Computed values

Formula & Case & Method & Remark & Result \\
\hline
amorphous Si25Sb10As7Se58 & - & r²SCAN+rVV10 & a learned potential made the glass & harmonic specific heat at 100 K 0.215 J/g·K; harmonic specific heat at 150 K 0.263 J/g·K; harmonic specific heat at 200 K 0.292 J/g·K; harmonic specific heat at 250 K 0.310 J/g·K; harmonic specific heat at 300 K 0.322 J/g·K; harmonic specific heat at 400 K 0.335 J/g·K \\
Si$_{0.5}$C$_{0.5}$:H glass (8 at.% H, density 2.660 g/cm³) & - & r²SCAN+rVV10 & a learned potential made the glass; this method failed its lab check; its conductivities tend to be low & 100 K thermal conductivity by the Allen-Feldman (AF) method 0.523 W/m·K; 150 K thermal conductivity by the Allen-Feldman (AF) method 0.840 W/m·K; 200 K thermal conductivity by the Allen-Feldman (AF) method 1.07 W/m·K; 250 K thermal conductivity by the Allen-Feldman (AF) method 1.22 W/m·K; 400 K thermal conductivity by the Allen-Feldman (AF) method 1.46 W/m·K; 500 K thermal conductivity by the Allen-Feldman (AF) method 1.54 W/m·K \\
amorphous Ge36Te64 & - & r²SCAN+rVV10 & a learned potential made the glass; its conductivities tend to be high & k$_{min}$(300 K) in the Cahill-Pohl model 0.26 W/m·K; high-temperature amorphous limit of thermal conductivity (Cahill–Pohl) 0.27 W/m·K; longitudinal sound velocity 2.36 km/s; v$_T$ 1.30 km/s \\
InO glass (atomic ratio In:O = 40:60) & Fe$_\text{In}$ center, mean over sites & r2SCAN & the same calculation in HSE06 failed its lab check; a learned potential made the glass; only 2 of 6 sites gave a value & (−1/0) thermodynamic transition level above the valence band edge 2.08 eV \\
silicon boron oxide glass (B/(Si+B) = 0.13) & - & r2SCAN & a learned potential made the glass & static dielectric constant 3.682 \\
non-crystalline W–Zr–B (60 at.% W, 24 at.% Zr and 16 at.% B) & - & r2SCAN & a learned potential made the glass & mass density (ρ) 13.6 g/cm3 \\
amorphous Ta2O5 & Au on Ta's site, mean over sites & HSE06 & this method failed its lab check; a learned potential made the glass & Hubbard correlation energy U_eff of the center with charge -3 -0.51 eV \\
amorphous Ge23Sb22Se55 & - & r²SCAN with HSE06's shift & a learned potential made the glass; this method failed a lab check: Tauc gap, between like materials & theoretical optical band gap E$_g$ from the Tauc plot 1.087 eV \\